Crystal; Space group; Case; Functional; Remark; Substitution energy E_sub [eV]
Sr3Ga3Ge2TaO14; P321; lead replacing gallium (Pb_Ga), 1 in 6; r2SCAN+rVV10; -; 4.15
Sc4Ga3Si; Pmm2; germanium replacing silicon (Ge_Si), 1 in 4; HSE; -; -0.13
TaNi2Te3; -; manganese replacing nickel (Mn_Ni) (9-fold site) in a sheet, 1 in 12; GGA-PBEsol; -; 0.95
NaCl-type indium monophosphide; -; platinum replacing indium (Pt_In), 1 in 16; HSE; doubtful: it includes the strain energy of another functional's geometry; -1.08
LiO2Cl; -; Br substituting for Cl in a sheet, 1 in 8; MS2; doubtful: it includes the strain energy of another functional's geometry; 0.02
Sc3Ir2CoSn3; P-62m; niobium replacing scandium (Nb_Sc), 1 in 9; r2SCAN+rVV10; doubtful: it includes the strain energy of another functional's geometry; 1.28
Ba2FeNbO6 (barium ferroniobate); Fm-3m; sulfur replacing oxygen (S_O), 1 in 24; vdW-DF2; "not the ground state; doubtful: it includes the strain energy of another functional's geometry"; 3.28
YSi2; P6/mmm; Zn substituting for Si, 1 in 16; GGA-PBEsol; -; -0.62